Calculated properties

When Bᵢ in titanium carbide (TiC) (Fm-3m, cubic) (lowest-energy site, B coordinated by 4 C and 4 Ti, referenced to α-rhombohedral B) is calculated with PBEsol on rescaled r²SCAN geometries (remark: not checked against measurements), the energy of solution ΔE_sol (ZPE not included) is 1.71 eV.
We ran RPBE on Ni diffusion along the Σ5 (210)[001] symmetric tilt grain boundary in fcc Ag (remark: the same calculation in r2SCAN missed its lab check) and found that its migration energy of the Ni–vacancy pair on Ag sites along [001] is 0.74 eV and its migration energy of the Ni–vacancy pair on Ag sites along [1-20] is 0.82 eV.